First-principles data

According to HSE06 ΔSCF on r²SCAN geometries, the nearest metal to an H on metal at an O vacancy holding one H (charge +1) in amorphous Ga-Zn mixed oxide with a molar Ga-to-Zn ratio of 5:1 (remark: not checked against measurements; a learned potential made the glass; some sites include a lasting rearrangement of the glass) has a site-to-site variation (1σ) in the Ga 2p core-level shift across the 24 sites where the atom in question is Ga of 0.32 eV.

At the LAK ΔSCF on r²SCAN geometries level, a metal with a share of the trapped electrons at an O vacancy holding one H (charge -1; with two electrons trapped on metals) in amorphous indium gallium zinc oxide with an atomic ratio of In:Ga:Zn = 1:3:6 (remark: not checked against measurements; a learned potential made the glass; some sites may ionize in a larger cell; some sites aren't minima in HSE06; some sites include a lasting rearrangement of the glass; most sites are probably less stable than at charge +1) shows a site-to-site variation (1σ) in the Ga 2p core-level shift across the 23 sites where the atom in question is Ga of 0.24 eV.